{"compound": "omega-B2W", "method": "r2SCAN meta-GGA", "relative change in cell parameter a (%) for a relative volume change of 1%": 0.37, "percent expansion of the c axis for 1% volume expansion": 0.25}
{"compound": "Ba4Nb2O9", "space_group": "P-3m1", "method": "r2SCAN meta-GGA", "relative change in cell parameter a (%) for a relative volume change of 1%": 0.27, "percent expansion of the c axis for 1% volume expansion": 0.46}
{"compound": "alpha-PbO", "space_group": "P4/nmm", "method": "r2SCAN+rVV10", "relative change in cell parameter a (%) for a relative volume change of 1%": 0.03, "percent expansion of the c axis for 1% volume expansion": 0.93}
{"compound": "CeCuSi", "space_group": "P63/mmc", "method": "r2SCAN meta-GGA", "relative change in cell parameter a (%) for a relative volume change of 1%": 0.29, "percent expansion of the c axis for 1% volume expansion": 0.42}
{"compound": "CdCu2SSe3Sn", "space_group": "Cm", "method": "r2SCAN meta-GGA", "relative change in cell parameter a (%) for a relative volume change of 1%": 0.33, "axial strain εb (%) at a volume strain of 1%": 0.32, "percent expansion of the c axis for 1% volume expansion": 0.35}
{"compound": "O12TeY6", "space_group": "R-3", "method": "r2SCAN meta-GGA", "relative change in cell parameter a (%) for a relative volume change of 1%": 0.33, "percent expansion of the c axis for 1% volume expansion": 0.34}
{"compound": "Ir3S8", "space_group": "R-3", "method": "r2SCAN meta-GGA", "relative change in cell parameter a (%) for a relative volume change of 1%": 0.30, "percent expansion of the c axis for 1% volume expansion": 0.40}
{"compound": "AsNb", "space_group": "I41md", "method": "r2SCAN meta-GGA", "relative change in cell parameter a (%) for a relative volume change of 1%": 0.27, "percent expansion of the c axis for 1% volume expansion": 0.46}
{"compound": "ordered Sr0.75Ca0.25Se", "space_group": "Cmmm", "method": "r2SCAN+rVV10", "relative change in cell parameter a (%) for a relative volume change of 1%": 0.33, "axial strain εb (%) at a volume strain of 1%": 0.34, "percent expansion of the c axis for 1% volume expansion": 0.33}
{"compound": "BaSrNF", "space_group": "R3m", "method": "r2SCAN meta-GGA", "relative change in cell parameter a (%) for a relative volume change of 1%": 0.30, "percent expansion of the c axis for 1% volume expansion": 0.40}
{"compound": "As2Ge3Se6", "space_group": "R-3m", "method": "r2SCAN+rVV10", "relative change in cell parameter a (%) for a relative volume change of 1%": 0.19, "percent expansion of the c axis for 1% volume expansion": 0.61}
{"compound": "Ba2Ge2O8Ti", "space_group": "P4bm", "method": "r2SCAN meta-GGA", "relative change in cell parameter a (%) for a relative volume change of 1%": 0.19, "percent expansion of the c axis for 1% volume expansion": 0.63}
{"compound": "chalcopyrite AgGaSe2", "method": "r2SCAN meta-GGA", "relative change in cell parameter a (%) for a relative volume change of 1%": 0.28, "percent expansion of the c axis for 1% volume expansion": 0.45}
{"compound": "α-CdP2", "method": "r2SCAN meta-GGA", "relative change in cell parameter a (%) for a relative volume change of 1%": 0.27, "axial strain εb (%) at a volume strain of 1%": 0.35, "percent expansion of the c axis for 1% volume expansion": 0.39}
{"compound": "InN3Sc4", "space_group": "P63/mmc", "method": "r2SCAN meta-GGA", "relative change in cell parameter a (%) for a relative volume change of 1%": 0.31, "percent expansion of the c axis for 1% volume expansion": 0.38}
{"compound": "CN4Ti5", "space_group": "R-3m", "method": "r2SCAN meta-GGA", "relative change in cell parameter a (%) for a relative volume change of 1%": 0.33, "percent expansion of the c axis for 1% volume expansion": 0.34}